{"formula": "Mn at the Σ3 (112)[1-10] symmetric tilt grain boundary (coherent twin) in bcc Mo", "case": "substituting for Mo, 1.37 solute atoms per nm²", "xc": "PBEsol + Landauer transport", "remark": "the same calculation in r2SCAN missed its lab check on pure metals' clean boundaries; the functionals differ widely on the added resistance; what a magnetic solute adds depends strongly on the functional; the functionals differ on the solute's moment; may not be converged", "impurity-induced excess boundary resistance (resistance × area) [fΩ m²]": 0.030, "RA [fΩ m²]": 0.679, "mean probability of electron backscattering at the interface [%]": 45.7, "conductance per area from the Landauer formula [×10¹⁵ S/m²]": 0.6735}
{"formula": "Ta-decorated Σ11 (113)[1-10] STGB of FCC Cu", "case": "substitutional at Cu site, 1.18 solute atoms/nm²", "xc": "PBEsol + Landauer transport", "remark": "the same calculation in r2SCAN missed its lab check on pure metals' clean boundaries; may not be converged", "impurity-induced excess boundary resistance (resistance × area) [fΩ m²]": 0.291, "RA [fΩ m²]": 0.357, "mean probability of electron backscattering at the interface [%]": 28.9, "conductance per area from the Landauer formula [×10¹⁵ S/m²]": 0.8090}
{"formula": "O_i at the asymmetric 64° GB (8 -9 1 12)/(3 2 -5 -18), hcp Ru", "case": "site at rank 1 of 159 in descending stability according to a machine-learned interatomic potential, solute atoms per area 0.8 nm⁻²", "xc": "LAK + Landauer transport", "remark": "the same calculation in r2SCAN missed its lab check on pure metals' clean boundaries", "impurity-induced excess boundary resistance (resistance × area) [fΩ m²]": 0.010, "RA [fΩ m²]": 0.708, "1 − T̄ for electrons incident from the (8 -9 1 12) grain (T̄ = mean transmission probability) [%]": 54.1, "1 − T̄ for electrons incident from the (3 2 -5 -18) grain (T̄ = mean transmission probability) [%]": 56.1, "conductance per area from the Landauer formula [×10¹⁵ S/m²]": 0.7779}
{"formula": "O at the Σ3 (111)[1-10] STGB in bcc W", "case": "interstitial solute, areal density 2.87 nm⁻²", "xc": "PBEsol + Landauer transport", "remark": "the same calculation in r2SCAN missed its lab check on pure metals' clean boundaries; the functionals differ widely on the added resistance; may not be converged", "impurity-induced excess boundary resistance (resistance × area) [fΩ m²]": -0.23, "RA [fΩ m²]": 1.18, "mean probability of electron backscattering at the interface [%]": 52.2, "conductance per area from the Landauer formula [×10¹⁵ S/m²]": 0.4439}
{"formula": "interstitial C at the Σ3 (112)[1-10] symmetric tilt grain boundary in CsCl-type NiAl", "case": "4.98 solute atoms per nm²", "xc": "LAK + Landauer transport", "remark": "the same calculation in r2SCAN missed its lab check on pure metals' clean boundaries", "impurity-induced excess boundary resistance (resistance × area) [fΩ m²]": 0.5, "RA [fΩ m²]": 0.806, "mean probability of electron backscattering at the interface [%]": 45.7, "conductance per area from the Landauer formula [×10¹⁵ S/m²]": 0.5674}
{"formula": "Ru-decorated Σ11 (113)[1-10] STGB of FCC Ir", "case": "substitutional at Ir site, 2.72 solute atoms/nm²", "xc": "PBEsol+SOC + Landauer transport", "remark": "the same calculation in r2SCAN missed its lab check on pure metals' clean boundaries; the solute hardly binds there; the solute's site lies off the boundary plane; may not be converged", "impurity-induced excess boundary resistance (resistance × area) [fΩ m²]": 0.020, "RA [fΩ m²]": 0.348, "mean probability of electron backscattering at the interface [%]": 40.3, "conductance per area from the Landauer formula [×10¹⁵ S/m²]": 1.157}
{"formula": "B substituting for Si at the (101) twin boundary in C54 TiSi2", "case": "1.24 solute atoms per nm², with a the shortest axis and c the longest", "xc": "r2SCAN + Landauer transport", "remark": "this method missed its lab check on pure metals' clean boundaries; may not be converged", "impurity-induced excess boundary resistance (resistance × area) [fΩ m²]": -0.001, "RA [fΩ m²]": 0.981, "mean probability of electron backscattering at the interface [%]": 38.7, "conductance per area from the Landauer formula [×10¹⁵ S/m²]": 0.3945}
{"formula": "Ti at the Σ5 (310)[001] symmetric tilt grain boundary in fcc Al", "case": "substituting for Al, 3.96 solute atoms per nm²", "xc": "LAK + Landauer transport", "remark": "the same calculation in r2SCAN missed its lab check on pure metals' clean boundaries; the solute hardly binds there; the solute's site lies off the boundary plane; the solute changed the boundary's structure; may not be converged", "impurity-induced excess boundary resistance (resistance × area) [fΩ m²]": 0.498, "RA [fΩ m²]": 0.848, "mean probability of electron backscattering at the interface [%]": 54.5, "conductance per area from the Landauer formula [×10¹⁵ S/m²]": 0.6421}